Calculated properties

With LDA, we obtain for the (10-10) facet of hexagonal Ti6CuTe2 in P-62m, #189 (12.2-Å-thick slab) a density of states within about 0.2 eV of the Fermi energy of 1.454 states/eV per atom. With HSE06, we obtain for the (110) facet of epsilon-dititanium nitride (3.5-Å-thick slab) a density of states within about 0.2 eV of the Fermi energy of 0.635 states/eV per atom. With OFR2, we obtain for C49-titanium disilicide a density of states within about 0.2 eV of the Fermi energy of 0.259 states/eV per atom. Calculations on the (10-11) facet of rhombohedral Sr4In2Ga in R-3m, #166 (4.8-Å-thick slab) with HSEsol yield a density of states within about 0.2 eV of the Fermi energy of 1.291 states/eV per atom. Calculations on the (10-10) facet of hexagonal VIrGa in P-62m, #189 (6.2-Å-thick slab) with r²SCAN+rVV10 (remark: doubtful: the cells may be in different spin or electronic states, so their differences needn't come from the stated change) yield a density of states within about 0.2 eV of the Fermi energy of 0.630 states/eV per atom. Calculations on the (100) facet of orthorhombic TiV2WN2 in Imm2, #44 (5.9-Å-thick slab) with r²SCAN+SOC yield a density of states within about 0.2 eV of the Fermi energy of 0.895 states/eV per atom. Calculations on the (110) surface of Nb4Ru5Co in C2/m (11.9 Å film) with LDA yield a density of states within about 0.2 eV of the Fermi energy of 0.835 states/eV per atom. Calculations on the (010) facet of orthorhombic Mg3Ga2Al in Ibam, #72 (21.3-Å-thick slab) with rev-vdW-DF2 (remark: doubtful) yield a density of states within about 0.2 eV of the Fermi energy of 0.345 states/eV per atom. Calculations on a two-dimensional (2D) nanosheet of trigonal HfZrTaS6 in P312, #149 (1L) with rev-vdW-DF2 yield a density of states within about 0.2 eV of the Fermi energy of 0.432 states/eV per atom. Calculations on the (11-20) facet of hexagonal CoNi in P-6m2, #187 (7.3-Å-thick slab) with PBEsol yield a density of states within about 0.2 eV of the Fermi energy of 1.428 states/eV per atom, a spin polarization ratio near the Fermi energy of -73.50 % and a largest local magnetic moment (spin contribution) of 1.971 Bohr magnetons. With r²SCAN, we obtain for the (10-11) facet of rhombohedral Nb2Co3Zn2 in R-3m, #166 (10.7-Å-thick slab) a density of states within about 0.2 eV of the Fermi energy of 0.496 states/eV per atom, a spin polarization ratio near the Fermi energy of 16.81 % and a largest local magnetic moment (spin contribution) of 1.520 Bohr magnetons. With r²SCAN, we obtain for the (110) facet of tetragonal Pd5Zn4Al in P4/mmm, #123 (8.8-Å-thick slab) (remark: doubtful) a density of states within about 0.2 eV of the Fermi energy of 0.287 states/eV per atom. With vdW-DF-C09, we obtain for the (11-20) surface of NiPtBi2 in P-3m1 (10.7 Å film) a density of states within about 0.2 eV of the Fermi energy of 0.594 states/eV per atom. With optB88-vdW, we obtain for Ni3AsS in Pmc21 a density of states within about 0.2 eV of the Fermi energy of 0.710 states/eV per atom. Calculations on the (100) facet of tetragonal Hf2In5 in P4/mbm, #127 (15.3-Å-thick slab) with WC yield a density of states within about 0.2 eV of the Fermi energy of 0.738 states/eV per atom. Calculations on the (11-20) facet of trigonal LaAuAs in P3m1, #156 (11.0-Å-thick slab) with PBEsol yield a density of states within about 0.2 eV of the Fermi energy of 0.343 states/eV per atom.